First-principles data

compound, space group, system, functional, adsorption energy E_ads of F at the r2SCAN level [eV]
Ti3Pt2C2, R-3m, "(01-18) surface, slab: large", r²SCAN, -1.90
Ti2Ag2Al, No. 139, "(001) facet, slab: large", r²SCAN, -0.47
PdZr8P4Se8, No. 160, (0001) facet, r²SCAN, 0.71
NiZr7Te14, No. 147, "(0001) facet, slab: large", r²SCAN, 0.05